- SrAg₂Ga₂ (No. 129): r²SCAN hyperbolic spectral bandwidth Δ(ħω) 0.00 eV, average interband ε₂ between 800 and 2500 nm 37
- Ca₂AuAs (No. 225): r²SCAN electron DOS effective mass 1.6 m_0, conduction-band effective DOS at 300 K 4.8e+19 cm^-3, energy separation between the two lowest conduction bands 0.15 eV, valence-band hole effective mass 0.12 m_0, mh* (DOS) 0.44 m_0, valence-band effective DOS at 300 K 7.3e+18 cm^-3